Calculations on Mo vacancy in WMoS4 in Amm2 with r²SCAN+rVV10 with HSE06 band edges (remark: further charges may be stable) yield a number of singly occupied orbitals in the 0 charge state of 0.00, a number of singly occupied orbitals in the -1 charge state of 1, a number of singly occupied orbitals in the -2 charge state of 2 and a number of singly occupied orbitals in the -3 charge state of 1.